rev-vdW-DF2//r2SCAN+rVV10 predicts that tetrakis(ethylmethylamido)hafnium adsorbed on a full inhibitor layer of acetic acid (bound by AcOH + OH* → C2H3O2* + H2O; 3.4 per nm²), less one molecule per cell, on a-SiO<sub>2</sub> with a surface OH coverage of 4.1 per nm² (simulation cell cross-section 1.45 nm²) (remark: not checked against measurements; one patch of a glass that a learned potential made; the slab has a lower form) has a molecular adsorption energy, E(surface + molecule) − E(surface) − E(molecule) of -0.80 eV.